First-principles data

LiFeAl2O6 [C2/m, #12] was studied in DFT-HSE06 (remark: not the ground state), where its lattice constant a equals 4.825 Å, its lattice constant b equals 8.382 Å and its lattice constant c equals 5.448 Å.